First-principles data

PBEsol gives TaHfC2 in R-3m a bulk elastic modulus of 301 GPa.